When Mo on the W site (Mo_W) (next to 2 Se and 4 Te) in a sheet of W2SeTe3 (substitution level 1/12) is calculated with hybrid DFT (HSE06), the computed widest gap in the density of states around E_F is 1.583 eV and the computed occupied-unoccupied gap is 1.583 eV.
When InIr2Hf (I4/mmm) is calculated with DFT (r2SCAN), the cell length a is 4.316 Å and the unit-cell edge length c is 7.237 Å.
When the (11-20) surface of W2C (P-31m) (10.4 Å film) is calculated with hybrid DFT (HSE06) (remark: doubtful: it includes the strain energy of another functional's geometry), the γ_surf is 3.59 J/m^2.
We ran DFT (PBEsol) on terbium oxychloride (TbOCl) (P4/nmm) and found that its atomic volume is 16.5 Å^3/atom.
When Al2Li2SeS3 (C2) is calculated with hybrid DFT (HSE06), the mean interatomic distance between sulfur and its 4 nearest neighbouring atoms is 2.354 Å and the mean interatomic distance between selenium and its 4 nearest neighbouring atoms is 2.457 Å.
We ran hybrid DFT (HSE06) on Al4GaIn3Sb3As5 (Pm) and found that its computed E_gap is 0.99 eV.
When ZnPt7Si2 (I4/mmm) is calculated with DFT (PBEsol), the computed E_gap is 0.00 eV.
When CuRh6Mg5 (Immm) is calculated with DFT (PBEsol), the K_0 is 138 GPa.